DFT results

We ran r2SCAN on HSE06 geometries on silver on the silicon site (Ag$_\text{Si}$) in 4H-SiC (No. 186) (4H polytype, charge 0, spin 3/2, on the hexagonal site of Si, about C3v symmetry, nucleus: Si with 4 C at 1.85 to 1.89 Å, 3.13 Å from the atom with the most spin, mean of 3 alike) (remark: the isotropic part lacks core polarization) and found that its ²⁹Si isotropic hf coupling (A$_{xx}$ + A$_{yy}$ + A$_{zz}$)/3 is 4.74 MHz and its axial spin-dipolar term b of the ²⁹Si A-tensor (A∥ = a$_{iso}$ + 2b) is -0.31 MHz.